First-principles data

* Rh$_{4}$Zn$_{3}$P in I4/mmm: optB88-vdW near-Fermi-level density of states (DOS, window half-width ≈ 0.2 eV) 0.268 states/eV per atom
* Li$_{7}$Ag$_{2}$ in P$\bar{3}$1m: HSE06 near-Fermi-level density of states (DOS, window half-width ≈ 0.2 eV) 0.315 states/eV per atom, G$_{Hill}$ 8.61 GPa, Hill-averaged Young's modulus 22.94 GPa, elastic constant C$_{11}$ 40.26 GPa, elastic constant C$_{12}$ 19.76 GPa, elastic constant C$_{13}$ 10.42 GPa